At the HSE06 on r²SCAN geometries level, a Ga atom (bonded to 5 O; 2.59 Å from the defect) at interstitial H (charge -1; as a hydroxyl; nearest metals Ga at 2.4 Å, Ga at 2.6 Å, Ga at 2.6 Å, In at 2.7 Å and In at 3.4 Å) in amorphous InGaO_x (In/Ga = 1/1) (remark: such values missed their lab check; a learned potential made the glass; metals trap two of the electrons, and in HSE06 such forms are almost never as stable as charge +1) shows a C_Q(⁷¹Ga) of 14.7 MHz.
At the LAK on r²SCAN geometries level, a Ga atom (bonded to 5 O at 1.88 to 2.05 Å) in amorphous InGaO_x (In/Ga = 1/5) (quenched, defect-free, sample ID 4) (remark: such values missed their lab check; a learned potential made the glass) shows a C_Q(⁷¹Ga) of -18.4 MHz.